Calculated properties

Task: estimate the r2SCAN+rVV10 result for the (201) surface of B4C in Cm (remark: may be polar).
Answer: surface energy per unit area 3.86 J m-2

Task: estimate the HSE06+D3 result for Pb$_{16}$O$_{15}$Te in P1 (no spin).
Answer: cell volume per atom 21.0 Å³/atom

Task: estimate the r2SCANh result for Y$_{2}$(CN$_{2}$)$_{3}$ in C2/m.
Answer: cell volume per atom 12.7 Å³/atom

Q: What does r²SCAN give for ZnAlAsSe in R3m?
A: The calculated band gap is 2.00 eV.

Task: estimate the r2SCAN+rVV10 result for intermetallic Sr$_{4}$Ni in Cmce.
Answer: elongation of the equilibrium morphology 1.04, flatness of the Wulff construction 1.299, dominant facet family's share of the equilibrium crystal shape (ECS) area 35 %, average surface energy of the equilibrium crystal shape 0.51 J m-2, formation energy of a 5 nm nanoparticle 0.224 eV per atom and Wadell sphericity of the Wulff polyhedron 0.92

Task: estimate the r²SCAN result for FeIrO$_{4}$ (iron iridium oxide) in Cmmm.
Answer: net magnetic moment μ 0.52 Bohr magnetons per atom

Q: What does r²SCAN give for S at an interstitial site in Pt$_{2}$Ge$_{3}$ (platinum germanide) in Pnma?
A: The V(host + one S atom) − V(host) is 20.6 Å^3 and the net spin moment change of the simulation cell after inserting one sulfur atom is 0.00 Bohr magnetons.

Q: What does r²SCAN give for PbCuAsO4 in P-1?
A: The cell volume per atom is 15.3 Å³/atom.